First-principles data

## bare Cu(111), surface Cu atom (bonded to 9 Cu, and to Zn of the adsorbate; 0.1 Å above the adsorbate-free surface's top heavy atom; one of 2 alike) beside intact adsorbed ZnEt2, coverage 0.67 per nm²
RPBE ΔSCF on r2SCAN+rVV10 geometries results
remark: its lab check passed, but had no case like this; at best metastable, as a reacted form is lower
EB(Cu 2p3/2) (EF = 0, calibrated to one experimental line): 932.69 eV
Cu 2p3/2 chemical shift referenced to the substrate's own Cu 2p3/2 line: -0.12 eV